Within HSE06@PBE, the orthorhombic PbGeSSe (110) surface [No. 31] (d_slab = 7.6 Å) is found to have an electron affinity of 3.40 eV. Within HSE06@PBE, the (100) surface of MgHg2Te3 [I-4m2] (9.2 Å film) is found to have an electron affinity of 3.94 eV. Within HSE06, Sb_Te in a sheet of GaTe (on 1 of 18 sublattice sites) is found to have an electron affinity of 5.08 eV. Within HSE06@PBE, a 2D form of rhombohedral Bi2Se3 [No. 166] (1-layer) is found to have an electron affinity of 4.82 eV. Within PBE+D3(BJ), the cubic InN (110) surface [No. 216] (d_slab = 3.6 Å) is found to have an electron affinity of 4.12 eV. In experiments on InN (P63mc), the electron affinity is 5.7 eV. Within HSE06@PBE, the monoclinic HfO2 (001) surface [No. 14] (d_slab = 10.5 Å) is found to have an electron affinity of 2.38 eV. In the lab, HfO2 (phase not stated) shows an electron affinity of 2.7 eV. Within LDA, the orthorhombic In2GaP3 (010) surface [No. 44] (d_slab = 18.2 Å) is found to have an electron affinity of 4.26 eV. A 2D form of In6Se3Te2S was studied in PBEsol (remark: doubtful), where its electron affinity equals 4.14 eV. the wurtzite MgO (10-10) surface (d_slab = 8.6 Å) was studied in LDA, where its electron affinity equals 2.90 eV. Experiment gives MgO (Fm-3m) an electron affinity of 1 eV. Within WC, the alpha-LiGaO2 (11-20) surface [No. 166] (d_slab = 4.4 Å) is found to have an electron affinity of 3.44 eV. Se_Ge[0] (next to 2 S and 1 Se) in a sheet of Ge2SSe (supercell of 32 atoms) was studied in r2SCAN (remark: doubtful), where its electron affinity equals 3.87 eV. Within WC, the zinc-blende BeS (110) surface [No. 216] (d_slab = 10.3 Å) is found to have an electron affinity of 1.99 eV. A 2D form of trigonal Ge3SSeTe [No. 156] (1-layer) was studied in r2SCAN+rVV10 (remark: doubtful), where its electron affinity equals 5.48 eV. the rhombohedral In2AsSb (11-20) surface [No. 160] (d_slab = 6.7 Å) was studied in PBEsol, where its electron affinity equals 4.51 eV. A 2D form of monoclinic WSSe [No. 8] (1-layer) was studied in LAK (remark: doubtful), where its electron affinity equals 3.95 eV. the orthorhombic Sc2AlN3 (001) surface [No. 63] (d_slab = 4.3 Å) was studied in LAK, where its electron affinity equals 1.89 eV. the AlN (11-20) surface (d_slab = 4.7 Å) was studied in LDA, where its electron affinity equals 3.48 eV. Measurements on AlN (wurtzite, P63mc) find an electron affinity of 1.9 eV (298 K). A 2D form of CdI2-type HfSe2 (2 monolayers) was studied in WC, where its electron affinity equals 5.15 eV. A (110) film of HfSnS4 (about 8 Å thick ({100} on the underlying cubic axes), with O for the outermost S) was studied in HSE06@PBE, where its electron affinity equals 4.84 eV. The (110) surface of rock-salt LiCl [Fm-3m] (10.7 Å film) was studied in HSE06@PBE, where its electron affinity equals 1.33 eV. Within rSCAN, a 2D form of BN is found to have an electron affinity of 0.88 eV. Within HSE06, the cubic Na3Bi (110) surface (d_slab = 10.8 Å) is found to have an electron affinity of 3.10 eV. the monoclinic Hf2N2O (100) surface [No. 12] (d_slab = 11.1 Å) was studied in PBEsol, where its electron affinity equals 3.02 eV. The (11-20) surface of GaAlN2 [P3m1] (6.3 Å film) was studied in vdW-DF, where its electron affinity equals 3.50 eV. the trigonal Ga2NAs (11-20) surface [No. 156] (d_slab = 3.6 Å) was studied in PBE, where its electron affinity equals 3.27 eV. the tetragonal ScInN2 (110) surface [No. 123] (d_slab = 9.2 Å) was studied in HSE06, where its electron affinity equals 3.51 eV. Within PBEsol, the wurtzite GaAs (10-10) surface [No. 186] (d_slab = 13.8 Å) is found to have an electron affinity of 4.02 eV. Experimentally, GaAs (cubic, F-43m) has an electron affinity of 4.07 eV. A 2D form of rhombohedral ReAg2Cl6 [No. 148] (1-layer) was studied in LDA, where its electron affinity equals 5.95 eV. A 2D form of In4Al3GaSe4Te4 was studied in PW91 (remark: doubtful), where its electron affinity equals 4.64 eV. the zinc-blende HfC (110) surface (d_slab = 3.5 Å) was studied in r2SCAN, where its electron affinity equals 3.01 eV. A sheet of MoSTe [Cm] (2 layers) was studied in PBE+D3(BJ) (remark: doubtful), where its electron affinity equals 3.59 eV. the monoclinic ScCu3In2O6 (010) surface [No. 12] (d_slab = 9.8 Å) was studied in r2SCAN+D3(BJ)-ATM, where its electron affinity equals 3.48 eV.